r2SCAN predicts that monoclinic intermetallic Ba$_7$Pt$_5$ in C2/m, monoclinic has a shear modulus μ of 13 GPa and a tensile modulus of 33 GPa.
r2SCAN gives Pd5Se4 in I4/m a shear modulus μ of 15 GPa and a tensile modulus of 43 GPa.
r2SCAN gives rhombohedral intermetallic Sr$_2$Rh$_2$Cu$_{15}$ in R$\bar{3}$m, rhombohedral a shear modulus μ of 50 GPa and a tensile modulus of 129 GPa.
r2SCAN predicts that orthorhombic CaZr$_3$O (calcium zirconium oxide) in Cmcm, orthorhombic has a shear modulus μ of 43 GPa and a tensile modulus of 108 GPa.
r²SCAN+rVV10 gives ZnIn2Te4 in I-4 a shear modulus μ of 18 GPa and a tensile modulus of 45 GPa.
r²SCAN+rVV10 gives AgGaTeS in Cc a shear modulus μ of 18 GPa and a tensile modulus of 49 GPa.
r2SCAN gives monazite-type CaSeO$_4$ a shear modulus μ of 34 GPa and a tensile modulus of 87 GPa.
r2SCAN predicts that cubic intermetallic ZrAuIn in F$\bar{4}$3m, cubic has a shear modulus μ of 56 GPa and a tensile modulus of 145 GPa.
r2SCAN gives antiperovskite Nd3PbN a shear modulus μ of 51 GPa and a tensile modulus of 126 GPa.
r²SCAN+rVV10 predicts that monoclinic intermetallic Dy$_4$Ni$_2$Hg$_5$ in P2/m, monoclinic has a shear modulus μ of 27 GPa and a tensile modulus of 72 GPa.
r2SCAN predicts that tetragonal HoCoGe$_3$ (holmium cobalt germanide) in I4mm, tetragonal has a shear modulus μ of 52 GPa and a tensile modulus of 135 GPa.
r2SCAN predicts that trigonal Mg$_2$SCl$_2$ in P$\bar{3}$m1, trigonal has a shear modulus μ of 14 GPa and a tensile modulus of 36 GPa.
r2SCAN predicts that tetragonal La$_2$MoO$_6$ (lanthanum molybdenum oxide) in I4$_1$/acd, tetragonal has a shear modulus μ of 48 GPa and a tensile modulus of 125 GPa.
r²SCAN+rVV10 predicts that rhombohedral Na$_2$Pt(OH)$_6$ in R$\bar{3}$, rhombohedral has a shear modulus μ of 20 GPa and a tensile modulus of 50 GPa.
r2SCAN predicts that LaSF in P4/nmm has a shear modulus μ of 47 GPa and a tensile modulus of 122 GPa.
r2SCAN gives ZrNbRh6 in Fm-3m a shear modulus μ of 142 GPa and a tensile modulus of 358 GPa.